First-principles data

1. SnGe3Si6 (I-4m2), B substituting for Si (next to 2 Ge and 2 Si), 1 in 30: PBEsol (remark: doubtful) substitution energy 0.71 eV
2. VInF3 (C2/m), (110) surface, 11.1 Å film: HSEsol work function 3.93 eV
3. La2AlSi (Amm2): PBEsol density of states within about 0.2 eV of the Fermi level 0.933 states/eV per atom, mean Fermi velocity 2.606 10⁵ m/s, shear modulus (Hill average) 23.46 GPa, Young's modulus (Hill average) 61.93 GPa, Poisson's ratio (Hill average) 0.320, longitudinal speed of sound in a polycrystal 4.110 km/s
4. Ac2 Cu2 O5 (C2/m), (001) facet, film thickness 9.8 Å: PBEsol surface energy 1.35 J/m²